First-principles data

HSE06 predicts that ZnHgAsI (Pna21) has a calculated band gap of 2.71 eV.
HSE06 predicts that Na2Si2O5 (P21/c) has a calculated band gap of 6.33 eV.
DD-r²SCANH with spin-orbit coupling gives BeZnSe2 (I-42d) a calculated band gap of 3.92 eV.
HSE06 predicts that MgTb4As4Te (I-4) (remark: 4f levels left out) has a calculated band gap of 0.00 eV.
HSE06 predicts that NiCs2Se16 (P42/nbc) has a calculated band gap of 1.54 eV.
HSE06 gives PtIrTaTiGe2 (Pmc21) a calculated band gap of 0.00 eV.
HSE06 gives AuYO2 (R-3m) a calculated band gap of 3.61 eV.
HSEsol gives ordered Mg0.25Cd0.75Te (Amm2) a calculated band gap of 1.83 eV.
r²SCAN+D4 predicts that Sb2TeS2 (Pnma) has a calculated band gap of 1.46 eV.
HSE06 predicts that CoAsTe (P21/c) has a calculated band gap of 0.11 eV.
r²SCAN+U gives CrMn2O6 (P42/mnm) a calculated band gap of 0.91 eV.
HSE06 gives MgAs2O6 (P-31m) a calculated band gap of 5.47 eV.